Computed values

With r2SCAN on HSE06 geometries, we obtain for a complex of a S substitutional on O and a Li substitutional on Ga in monoclinic Ga<sub>2</sub>O<sub>3</sub> (charge +1, spin 1/2, on the Ga site with 4 O at a mean 1.84 Å and the O site with 3 Ga at a mean 1.91 Å, about C1 symmetry, nucleus: Ga with 4 O at 1.81 to 1.94 Å, 2.94 Å from the atom with the most spin) (remark: this charge is never the stable one) a nuclear quadrupole coupling constant (NQCC) of gallium-69 of 45.4 MHz and a spin-up minus spin-down electron count in the atom's Voronoi cell of 0.003 electrons.
Calculations on a complex of the F interstitial and a Cd substitutional on Ga in GaN (charge -1, spin 1/2, about C1 symmetry, nucleus: Ga with 4 N at 1.96 to 2.02 Å and 1 F at 1.99 Å, 2.02 Å from the atom with the most spin) with r2SCAN on HSE06 geometries yield a nuclear quadrupole coupling constant (NQCC) of gallium-69 of 16.8 MHz and a spin-up minus spin-down electron count in the atom's Voronoi cell of -0.006 electrons.